Im-3m W(100) on I-42d CuAlTe2(001) by r2SCAN+rVV10 -> shortest nearest-neighbour distance across the interface 2.65 Å, interfacial dipole -0.812 eV
cubic TiN (100)/cubic BaO (100) by r2SCAN+rVV10 -> shortest nearest-neighbour distance across the interface 1.95 Å, interfacial dipole 1.97 eV
hexagonal Ti₂AlN (0001)/cubic ZnS (111)B, fit 3 by r2SCAN+rVV10 -> shortest nearest-neighbour distance across the interface 2.35 Å, interfacial dipole -0.385 eV
tetragonal In (101)/cubic CdF₂ (111) by r2SCAN+rVV10 -> shortest nearest-neighbour distance across the interface 2.52 Å, interfacial dipole -0.551 eV
trigonal ZrTe₂ (0001)/cubic HgF₂ (111), fit 2 by r2SCAN+rVV10 -> shortest nearest-neighbour distance across the interface 2.85 Å, interfacial dipole -1.29 eV
Fm-3m Pt(111) on F-43m ZnS(111)A, fit 3 by r2SCAN+rVV10 -> shortest nearest-neighbour distance across the interface 2.21 Å, interfacial dipole 0.0161 eV
hexagonal TaB₂ (0001)/hexagonal GaN (10-10) by r2SCAN+rVV10 -> shortest nearest-neighbour distance across the interface 2.07 Å, interfacial dipole 0.553 eV
cubic Au (111)/rhombohedral Sb₂Te₂Se (0001) by r2SCAN+rVV10 -> shortest nearest-neighbour distance across the interface 2.89 Å, interfacial dipole 0.947 eV
TiO₂ (101) [I4₁/amd]/trigonal SiO₂ (10-10) by r2SCAN+rVV10 -> shortest nearest-neighbour distance across the interface 1.63 Å
tetragonal In (101)/tetragonal AgLaOS (001) by r2SCAN+rVV10 -> shortest nearest-neighbour distance across the interface 2.69 Å, interfacial dipole 0.137 eV
hexagonal HfB₂ (11-20)/4H SiC (11-20) by r2SCAN+rVV10 -> shortest nearest-neighbour distance across the interface 1.71 Å, interfacial dipole 0.178 eV
tetragonal TiAl₃ (112)/monoclinic HfO₂ (10-1) by r2SCAN+rVV10 -> shortest nearest-neighbour distance across the interface 1.88 Å, interfacial dipole 0.737 eV